{"compound": "Sc3Si5 contact on Cd2SeTe(110)", "method": "r2SCAN with HSE06 band edges", "remark": "this method failed a lab check: a barrier's change between two contacts on one III–V crystal; this method failed a lab check: a barrier's change between two nitrides or other such compounds on Si or Ge", "n-type Schottky barrier height [eV]": -0.109, "p-type Schottky barrier height [eV]": 1.21}
{"compound": "face-centered cubic Pb(110)/orthorhombic InI(010) interface", "method": "r2SCAN+rVV10", "shortest nearest-neighbour distance across the interface [angstrom]": 3.39, "interfacial dipole [eV]": 0.00129}
{"compound": "orthorhombic SiS2(010) grown on orthorhombic Sb2Se3(100)", "method": "r2SCAN+rVV10 with HSE06 band edges", "valence band offset (film relative to the substrate) [eV]": -1.50, "conduction band offset (film relative to the substrate) [eV]": 1.03}
{"compound": "orthorhombic Ni2Si(101)/cubic RuAl(111) interface", "method": "r2SCAN+rVV10", "work of interfacial separation [J m⁻²]": 4.92, "shortest nearest-neighbour distance across the interface [angstrom]": 2.33, "work function of the film minus that of the substrate [eV]": 0.368}
{"compound": "cubic CaTe(100) grown on cubic ScPtSb(100)", "method": "r2SCAN+rVV10 with HSE06 band edges", "valence band offset (film relative to the substrate) [eV]": -1.77, "conduction band offset (film relative to the substrate) [eV]": -0.526}
{"compound": "P42/mnm MgSb2O6(100) on Fd-3m Ge(100)", "method": "r2SCAN+rVV10", "work of interfacial separation [J m⁻²]": 1.82, "shortest nearest-neighbour distance across the interface [angstrom]": 1.68, "interfacial dipole [eV]": 2.48}
{"compound": "tetragonal Al2Sc4O", "space_group": "#139", "method": "DFT-r2SCAN", "mean atomic volume [Å3/atom]": 19.4}
{"compound": "tetragonal ordered Mg0.5Zn0.5S", "space_group": "#115", "method": "DFT-HSE06", "calculated E_g (direct) [eV]": 3.81}
{"compound": "zinc-blende BN(100) grown on cubic ScN(100)", "method": "r2SCAN+rVV10 with HSE06 band edges", "valence band offset (film relative to the substrate) [eV]": -0.497, "conduction band offset (film relative to the substrate) [eV]": 4.37}
{"compound": "Fm-3m Fe3Al(100) on Fd-3m Co3O4(100), fit 2", "method": "r2SCAN+rVV10", "shortest nearest-neighbour distance across the interface [angstrom]": 1.79, "interfacial dipole [eV]": -1.45}
{"compound": "Pnna BiTaO4(110) on P3221 SiO2(01-11), fit 2", "method": "r2SCAN+rVV10", "work of interfacial separation [J m⁻²]": 1.91, "shortest nearest-neighbour distance across the interface [angstrom]": 1.61, "interfacial dipole [eV]": -0.643}
{"compound": "cubic AlP(100)/cubic FeS2(100) interface", "method": "r2SCAN+rVV10", "work of interfacial separation [J m⁻²]": 1.54, "shortest nearest-neighbour distance across the interface [angstrom]": 2.44, "interfacial dipole [eV]": 0.246}
{"compound": "Mg2VN3", "space_group": "Cmc21", "method": "DFT-HSE06", "calculated bandgap [eV]": 3.06}
{"compound": "R3m InSe(0001) on P-3m1 CaZn2As2(0001)", "method": "r2SCAN+rVV10", "work of interfacial separation [J m⁻²]": 0.476, "shortest nearest-neighbour distance across the interface [angstrom]": 2.69, "interfacial dipole [eV]": -0.224}
{"compound": "body-centered cubic Li(110)/tetragonal Ta2B(001) interface, coincidence cell 3", "method": "r2SCAN+rVV10", "work of interfacial separation [J m⁻²]": 2.35, "shortest nearest-neighbour distance across the interface [angstrom]": 2.56, "work function of the film minus that of the substrate [eV]": -2.17}
{"compound": "YF3(001)/Al(111) interface", "method": "r2SCAN+rVV10", "remark": "this method failed a lab check: a work of adhesion's change between two substrates", "work of separation (WoS) [J m⁻²]": 0.570, "W_ad (capped at 2γ_metal) [J m⁻²]": 0.570, "wetting angle θ [°]": 117}
{"compound": "hexagonal YSF(10-10)/cubic GaAs(110) interface", "method": "r2SCAN+rVV10", "work of interfacial separation [J m⁻²]": 0.731, "shortest nearest-neighbour distance across the interface [angstrom]": 2.29, "interfacial dipole [eV]": 0.00653}
{"compound": "MoxW1−xS2 (x = 0.25)/HfSe2 bilayer", "method": "r2SCAN+rVV10 with HSE06 band edges", "remark": "this method failed a lab check: barrier for holes", "valence band offset (bottom layer relative to the top layer) [eV]": 0.0962}
{"compound": "matlockite-type BaHCl(001)/TiO2(100) (P42/mnm) interface, coincidence cell 2", "method": "r2SCAN+rVV10", "work of interfacial separation [J m⁻²]": 0.220, "shortest nearest-neighbour distance across the interface [angstrom]": 3.01, "interfacial dipole [eV]": 0.126}
{"compound": "t-ZrO2(001) grown on rhombohedral NaN3(01-12)", "method": "r2SCAN+rVV10 with HSE06 band edges", "valence band offset (film relative to the substrate) [eV]": -1.25, "conduction band offset (film relative to the substrate) [eV]": -0.794}
{"compound": "Fm-3m Ag(111) on C2/c NdNbO4(22-1), fit 3", "method": "r2SCAN+rVV10", "shortest nearest-neighbour distance across the interface [angstrom]": 2.24, "interfacial dipole [eV]": 0.339}
{"compound": "Al0.625Ga0.375As0.375P0.625/AlAs0.5P0.5 on AlAs0.375P0.625(110)", "method": "HSE06+SOC", "conduction band offset (second layer relative to the first layer) [eV]": -0.193, "valence band offset (first layer relative to the second layer) [eV]": 0.135, "calculated band gap of the first layer [eV]": 2.08, "calculated band gap of the second layer [eV]": 2.02}
{"compound": "cubic Pd13Te3(100)/B3 BeTe(100) interface", "method": "r2SCAN+rVV10", "shortest nearest-neighbour distance across the interface [angstrom]": 2.17, "interfacial dipole [eV]": -0.246}
{"compound": "tetragonal ZnFe", "space_group": "#123", "method": "DFT-r2SCAN", "modulus of rigidity [GPa]": 55, "E-modulus [GPa]": 147}